First-principles data

Mn2CuGa (P4/mmm, no. 123) by PBEsol => atomic volume 12 Å3/atom
ScNiNS (P4/mmm, no. 123) by PBEsol => ρ 4.944 g/cm^3, mean distance to the closest neighbouring atom 2.243 Å, lattice parameter a 3.172 Å, lattice parameter c 4.999 Å, ⟨d⟩ from the S site to its 6 NNs 2.328 Å